{"formula": "Ba9Ca3La4Fe8O30", "sg": "P1, no. 1", "xc": "r²SCAN+U", "total magnetic moment per atom [μ_B/atom]": 0.37}